Computed values

FeRu (P4/mmm)
functional: r2SCAN meta-GGA
mean Bader basin volume (Fe): 10.1 Å³
mean Bader basin volume (Ru): 16.0 Å³

Zn3Cu7 (C2/m)
functional: r2SCAN meta-GGA
mean Bader basin volume (Cu): 12.1 Å³
mean Bader basin volume (Zn): 11.9 Å³

NpCu3Tl2F12 (R-3m)
functional: r2SCAN+U+rVV10
mean Bader basin volume (Tl): 34.0 Å³
mean Bader basin volume (Cu): 8.8 Å³
mean Bader basin volume (Np): 16.6 Å³
mean Bader basin volume (F): 15.2 Å³

Ac3MoO6Cl3 (P63/m)
functional: r2SCAN meta-GGA
mean Bader basin volume (Ac): 20.7 Å³
mean Bader basin volume (Mo): 9.0 Å³
mean Bader basin volume (O): 12.7 Å³
mean Bader basin volume (Cl): 26.4 Å³

MgCrP4O12 (C2/c)
functional: r2SCAN+U
mean Bader basin volume (Mg): 4.7 Å³
mean Bader basin volume (Cr): 10.0 Å³
mean Bader basin volume (P): 2.8 Å³
mean Bader basin volume (O): 15.8 Å³

Zn4YSr (P6/mmm)
functional: r2SCAN meta-GGA
mean Bader basin volume (Sr): 21.7 Å³
mean Bader basin volume (Y): 15.9 Å³
mean Bader basin volume (Zn): 24.1 Å³

MnNiIr2 (P4/mmm)
functional: r2SCAN meta-GGA
mean Bader basin volume (Mn): 9.1 Å³
mean Bader basin volume (Ni): 10.1 Å³
mean Bader basin volume (Ir): 16.3 Å³

GeB2S4 (Cccm)
functional: r2SCAN meta-GGA
mean Bader basin volume (Ge): 18.3 Å³
mean Bader basin volume (B): 3.6 Å³
mean Bader basin volume (S): 23.4 Å³

NpNiRbS4 (P2_1/m)
functional: r2SCAN meta-GGA
mean Bader basin volume (Rb): 27.7 Å³
mean Bader basin volume (Ni): 11.8 Å³
mean Bader basin volume (Np): 18.5 Å³
mean Bader basin volume (S): 27.3 Å³

NaCu2TaSe4 (P-42m)
functional: r2SCAN+rVV10
mean Bader basin volume (Na): 11.3 Å³
mean Bader basin volume (Cu): 14.9 Å³
mean Bader basin volume (Ta): 15.2 Å³
mean Bader basin volume (Se): 37.7 Å³

ordered Hf0.5Ti0.5Ru (P4/mmm)
functional: r2SCAN meta-GGA
mean Bader basin volume (Hf): 12.5 Å³
mean Bader basin volume (Ti): 9.4 Å³
mean Bader basin volume (Ru): 20.3 Å³

C5H5Cl2CuNO (P21/c)
functional: r2SCAN+rVV10
mean Bader basin volume (N): 9.3 Å³
mean Bader basin volume (H): 5.8 Å³
mean Bader basin volume (Cu): 11.4 Å³
mean Bader basin volume (C): 10.8 Å³
mean Bader basin volume (O): 11.8 Å³
mean Bader basin volume (Cl): 31.3 Å³

NiV(BO3)2 (P-1)
functional: r2SCAN+U
mean Bader basin volume (Ni): 8.7 Å³
mean Bader basin volume (V): 6.8 Å³
mean Bader basin volume (B): 1.4 Å³
mean Bader basin volume (O): 11.5 Å³

ZnY3N (Pnma)
functional: r2SCAN meta-GGA
mean Bader basin volume (Y): 17.5 Å³
mean Bader basin volume (Zn): 37.6 Å³
mean Bader basin volume (N): 16.1 Å³

KVO9S2 (P2_12_12_1)
functional: r2SCAN meta-GGA
mean Bader basin volume (K): 21.0 Å³
mean Bader basin volume (V): 6.6 Å³
mean Bader basin volume (S): 3.6 Å³
mean Bader basin volume (O): 15.8 Å³

AuRhBa4 (P2_1/c)
functional: r2SCAN meta-GGA
mean Bader basin volume (Ba): 42.2 Å³
mean Bader basin volume (Rh): 48.1 Å³
mean Bader basin volume (Au): 52.0 Å³

C16H14N2O6S2 (P2_1/c)
functional: r2SCAN+rVV10
mean Bader basin volume (C): 10.6 Å³
mean Bader basin volume (H): 5.6 Å³
mean Bader basin volume (O): 17.9 Å³
mean Bader basin volume (N): 13.9 Å³
mean Bader basin volume (S): 5.6 Å³

BiZn12 (I4/mmm)
functional: r2SCAN meta-GGA
mean Bader basin volume (Zn): 15.0 Å³
mean Bader basin volume (Bi): 26.2 Å³

Pt4CeP2 (Pnma)
functional: r2SCAN meta-GGA
mean Bader basin volume (Ce): 18.3 Å³
mean Bader basin volume (Pt): 18.7 Å³
mean Bader basin volume (P): 13.2 Å³

Ca5NbN5 (Pbcm)
functional: r2SCAN meta-GGA
mean Bader basin volume (Ca): 13.4 Å³
mean Bader basin volume (Nb): 12.5 Å³
mean Bader basin volume (N): 19.8 Å³

LaNiO4 (P-1)
functional: r2SCAN+U
mean Bader basin volume (La): 18.2 Å³
mean Bader basin volume (Ni): 9.5 Å³
mean Bader basin volume (O): 12.4 Å³

InIr2Mg2 (Immm)
functional: r2SCAN meta-GGA
mean Bader basin volume (Mg): 5.9 Å³
mean Bader basin volume (Ir): 29.5 Å³
mean Bader basin volume (In): 19.4 Å³

Zr3Cu2Zn (Cmmm)
functional: r2SCAN meta-GGA
mean Bader basin volume (Zr): 16.2 Å³
mean Bader basin volume (Cu): 19.2 Å³
mean Bader basin volume (Zn): 19.4 Å³

C5H4Br2CuN (P2_1/c)
functional: r2SCAN+rVV10
mean Bader basin volume (N): 13.4 Å³
mean Bader basin volume (H): 6.2 Å³
mean Bader basin volume (Cu): 13.9 Å³
mean Bader basin volume (C): 10.4 Å³
mean Bader basin volume (Br): 33.3 Å³

Ag5NaBr8 (I-4)
functional: r2SCAN+rVV10
mean Bader basin volume (Na): 9.4 Å³
mean Bader basin volume (Ag): 19.0 Å³
mean Bader basin volume (Br): 30.5 Å³

C6H6O6U (Pnnm)
functional: r2SCAN+rVV10
mean Bader basin volume (U): 14.9 Å³
mean Bader basin volume (H): 6.1 Å³
mean Bader basin volume (C): 9.8 Å³
mean Bader basin volume (O): 16.7 Å³

Mo3W2Sc (P4/mmm)
functional: r2SCAN meta-GGA
mean Bader basin volume (Sc): 10.9 Å³
mean Bader basin volume (W): 16.8 Å³
mean Bader basin volume (Mo): 18.2 Å³

VTa8C4S8 (R-3m)
functional: r2SCAN meta-GGA
mean Bader basin volume (Ta): 11.5 Å³
mean Bader basin volume (V): 10.7 Å³
mean Bader basin volume (C): 11.9 Å³
mean Bader basin volume (S): 22.2 Å³

Sn2Hf5 (Cmcm)
functional: r2SCAN meta-GGA
mean Bader basin volume (Hf): 18.9 Å³
mean Bader basin volume (Sn): 31.2 Å³

AgCs2Sb (Cmcm)
functional: r2SCAN+rVV10
mean Bader basin volume (Cs): 40.7 Å³
mean Bader basin volume (Ag): 33.5 Å³
mean Bader basin volume (Sb): 48.3 Å³

FeYBaO4 (Pnma)
functional: r2SCAN+U
mean Bader basin volume (Ba): 22.3 Å³
mean Bader basin volume (Y): 12.1 Å³
mean Bader basin volume (Fe): 8.0 Å³
mean Bader basin volume (O): 13.5 Å³

BaMgBe2B2O6F2 (P-3c1)
functional: r2SCAN meta-GGA
mean Bader basin volume (Ba): 21.8 Å³
mean Bader basin volume (Mg): 4.7 Å³
mean Bader basin volume (Be): 1.4 Å³
mean Bader basin volume (B): 1.5 Å³
mean Bader basin volume (O): 13.8 Å³
mean Bader basin volume (F): 12.6 Å³